Simulation summary

Crystal  Space group  System  Theory  Remark  Result  measured
cubic sodium nickel antimonide (NaNi4Sb12)  Im-3, #204  -  r2SCAN meta-GGA  -  D_calc 7.229 g/cm^3; average nearest-neighbor distance ⟨dNN⟩ 2.638 Å; length of lattice vector a 9.243 Å; mean Ni-site bond distance (CN = 6) 2.587 Å  -
NbCoCu  Imma  +1.2% uniaxial strain along [001]  DFT (PBEsol)  doubtful  magnetic moment 0.05 μB per atom  -
B1 ScS  -  -  PET-OMAD-S (machine-learned potential)  -  shear modulus (VRH average) 58.34 GPa; Young's modulus (Voigt–Reuss–Hill average) 147.7 GPa; second-order elastic constant C11 267.6 GPa; second-order elastic constant C12 23.76 GPa; second-order elastic constant C44 33.85 GPa; Poisson's ratio (Voigt–Reuss–Hill average) 0.266  -
monoclinic PbAg2GeS4  C2/m, #12  -  PET-OMat-S (machine-learned potential)  -  E_f -0.16 eV atom⁻¹  PbAg2GeS4 (phase not stated): formation enthalpy = -303.6 kJ/mol (298 K, saturated solid solution based on the compound, extrapolated from 240-290 C, EMF)